DFT results

- monoclinic Br2CdSe6 (space group C2/m, No. 12): r2SCAN+rVV10 Se–Se nearest-neighbor distance 2.36 Å, NN Cd–Br separation 2.80 Å, NN Cd–Se separation 2.80 Å
- ThS2Cl2 (space group C2/m): r2SCAN+rVV10 S–S nearest-neighbor distance 2.09 Å, NN Th–Cl separation 2.78 Å
- MnTi2O4 (space group I41/a): r2SCAN+U NN Ti–O separation 2.00 Å, NN Mn–O separation 2.06 Å
- Zr2N2Se (space group P63/mmc): r²SCAN NN Zr–N separation 2.15 Å, NN Zr–Se separation 2.92 Å
- monoclinic Ni3O16P4Sn (space group Pm, No. 6): r²SCAN NN P–O separation 1.50 Å, NN Ni–O separation 1.85 Å, NN Sn–O separation 2.00 Å
- tetragonal ordered Ga0.5Al0.5P (space group P-4m2, No. 115): r²SCAN NN Al–P separation 2.37 Å, NN Ga–P separation 2.37 Å
- triclinic Ca2CoO6Rh (space group P-1, No. 2): r²SCAN NN Co–O separation 1.89 Å, NN Rh–O separation 1.97 Å, NN Ca–O separation 2.26 Å
- hexagonal Cu2Mg (space group P63/mmc, No. 194): r²SCAN Cu–Cu nearest-neighbor distance 2.43 Å, NN Mg–Cu separation 2.87 Å
- cubic ordered Hg0.25Cd0.75Te (space group P-43m, No. 215): r2SCAN+rVV10 NN Cd–Te separation 2.82 Å, NN Hg–Te separation 2.83 Å
- tetragonal strontium zirconate (space group I4/mcm, No. 140): r²SCAN NN Zr–O separation 2.09 Å, NN Sr–O separation 2.61 Å
- orthorhombic LaNiO3 (space group Pnma, No. 62): r²SCAN NN Ni–O separation 1.94 Å, NN La–O separation 2.42 Å
- KRe2O4F7 (space group P2/c): r2SCAN+rVV10 NN Re–O separation 1.67 Å, NN Re–F separation 1.86 Å, NN K–F separation 2.72 Å
- orthorhombic Bi2F11Sr (space group Ibam, No. 72): r²SCAN NN Bi–F separation 2.06 Å, NN Sr–F separation 2.49 Å
- W3O7(PO4) (space group P212121): r2SCAN+U NN P–O separation 1.52 Å, NN W–O separation 1.82 Å
- Magnéli phase O9Ti5: r²SCAN NN Ti–O separation 1.83 Å
- monoclinic palladium(II) disulfate (PdS2O7) (space group P21/c, No. 14): r²SCAN NN S–O separation 1.44 Å, NN Pd–O separation 2.19 Å